DFT results

Within DFT (PBE), BaSrHf2O6 (P4/mmm) (+1.6% biaxial strain in the (001) plane) is found to have a m<sub>e</sub>* of 0.50 m_e. Within PBEsol+D3(BJ), Mg2SnSiN4 (I-4) is found to have a calculated band gap E<sub>g</sub> of 2.1 eV. Within DFT (PBEsol), HfGeO<sub>4</sub> (#166) is found to have a m<sub>h</sub>* (harmonic average over directions) of 0.959 m_e. Within DFT-LDA, GeSi<sub>2</sub>N<sub>4</sub> (#160) is found to have an a-axis lattice constant of 5.551 Å, a unit-cell edge length c of 13.67 Å, a mass density of 5.048 g/cm3, an average nearest-neighbor distance of 1.836 Å, a shortest center-to-vertex distance in the N coordination polyhedron of 1.785 Å and a maximum first-shell N–neighbour separation r<sub>max</sub> of 1.959 Å. Within MACE-MPA-0 (machine-learned potential), W4FeNiB4 (C2/m) is found to have an atomic volume of 10 Å3/atom. NiCdTi<sub>2</sub>O<sub>6</sub> (#146) (at the lattice parameters of NiZnTi<sub>2</sub>O<sub>6</sub>) was studied in DFT (PBEsol), where its average nearest-neighbor distance equals 1.899 Å and its average Cd-site bond length (6 nearest neighbors) equals 2.248 Å. Within AM05, Hg<sub>6</sub>SSe<sub>5</sub> (#156) (remark: doubtful) is found to have a polycrystalline shear modulus in the Voigt-Reuss-Hill approximation of 16.67 GPa, an E<sub>VRH</sub> of 45.96 GPa, an elastic stiffness constant C<sub>33</sub> of 90.18 GPa, an elastic stiffness constant C<sub>44</sub> of 14.68 GPa, a transverse acoustic velocity v<sub>T</sub> in polycrystalline form of 1.442 km s⁻¹ and an elastic Debye temperature θ<sub>D</sub> of 159.3 K. Within SevenNet-0 (machine-learned potential), NiAgIn (#156) is found to have an atomic volume of 16 Å3/atom.